First-principles data

* Ta2AuAl (Cmm2): TM formation enthalpy -0.1 eV/atom
* SrNiRuSi2 (F222): HSE06 hybrid DFT average DOS within approximately ±0.4 eV of the Fermi level 0.258 states/eV per atom, Γ-point frequency of the computational cell's topmost phonon branch 425.1 1/cm
* WMoO4 (Imm2): GGA-PBEsol frequency of the lowest Γ-point optical mode (negative values denote imaginary frequencies) -170.0 1/cm
* Ba₂Al₂O₅ (C2/m): GGA-PBEsol frequency of the lowest Γ-point optical mode (negative values denote imaginary frequencies) 72.41 1/cm, average high-frequency dielectric constant 3.875, long-wavelength refractive index n_∞ averaged over polarisation directions 1.968
* dicalcium cuprate (Immm), -1% uniaxial strain parallel to [100]: r2SCAN meta-GGA average DOS within approximately ±0.2 eV of the Fermi level 0.115 states/eV per atom, E_strain 0.705 meV/atom, longitudinal stress in uniaxial tension (+) or compression (−) -1.856 GPa
* Mg8Cu2AlZn (P422): r2SCAN+D3(BJ) V/N 18 Å³ per atom
* Ta₂V₂WMn (P4mm): r2SCAN meta-GGA frequency of the lowest Γ-point optical mode (negative values denote imaginary frequencies) 60.96 1/cm
* LaTi₃ (Cmmm): GGA-PBEsol polycrystalline P-wave velocity 4.506 km/s, polycrystalline shear wave velocity 2.369 km/s, Debye temperature from elastic constants 294.2 K
* Ba₄SiGeS₄Se₄ (Pm), -0.75% uniaxial strain parallel to [010]: GGA-PBEsol frequency of the lowest Γ-point optical mode (negative values denote imaginary frequencies) 47.71 1/cm, average high-frequency dielectric constant 5.660, long-wavelength refractive index n_∞ averaged over polarisation directions 2.379
* TaIrPtNi (I4̄m2): HSE06 hybrid DFT (remark: doubtful: it includes the strain energy of another functional's geometry) formation enthalpy -0.7 eV/atom
* InAl₂N₃ (P3m1), at a pressure of 4.5 GPa: BLYP calculated direct band gap 1.269 eV
* Al₄PAs₃ (R3m), biaxially strained by -1% in the (0001) plane: r2SCAN meta-GGA lattice strain Δd/d_0 of the (0001) planes 0.499 %
* AlSnO₃ (P3̄1m), lattice fixed to that of AlGeO₃: r2SCAN meta-GGA (remark: without LO-TO splitting) highest-frequency Γ mode without LO–TO splitting 878 1/cm
* In₃GaP₃As (Pmm2), lattice fixed to that of In₃GaP₃Sb: HSE06 hybrid DFT calculated direct band gap 0.841 eV
* YInAl₂N₄ (I4̄), biaxially strained by +4.5% in the (001) plane: HSE06 hybrid DFT calculated E_g 2.7 eV
* MgCdCu (P4/nmm): r2SCAN meta-GGA V/N 17 Å³ per atom
* CaZnSi₃ (I4mm): PET-MAD-S 1.6 (machine-learned potential) (remark: without LO-TO splitting) highest-frequency Γ mode without LO–TO splitting 384 1/cm
* CsSrSb (P4/nmm): SCAN calculated E_g 1.6 eV
* NbV₄W (F4̄3m): LAK average DOS within approximately ±0.2 eV of the Fermi level 0.378 states/eV per atom
* K₂Li₄BiSb (Pmm2), -2.25% uniaxial strain parallel to [001]: r2SCAN meta-GGA (remark: without LO-TO splitting) highest-frequency Γ mode without LO–TO splitting 392 1/cm
* Co2HfSi2 (I4/mmm): HISS (remark: without LO-TO splitting) highest-frequency Γ mode without LO–TO splitting 542 1/cm
* InB₄N₅ (Imm2): GGA-PBEsol (remark: without LO-TO splitting) highest-frequency Γ mode without LO–TO splitting 1114 1/cm
* CaMgTl₂Cl₆ (R3̄): HSE06 hybrid DFT formation enthalpy -1.8 eV/atom
* NbMo₂SiC₄ (P3m1): GGA-PBEsol average DOS within approximately ±0.2 eV of the Fermi level 0.123 states/eV per atom, Hill shear modulus 68.67 GPa, isotropic Young's modulus in the Voigt–Reuss–Hill (VRH) scheme 186.6 GPa, stiffness matrix element C11 352.7 GPa, stiffness matrix element C12 279.8 GPa, stiffness matrix element C13 122.3 GPa